Simulation summary

Task: estimate the HSE06+D3 result for CO2 (P42/mnm) (at 8 GPa).
Answer: volumetric strain -29.86 %

Q: What does r²SCAN give for Y3TiCo8 (R3m, No. 160) (pressurized to 2.5 GPa) (remark: doubtful)?
A: The volumetric strain is -1.932 %.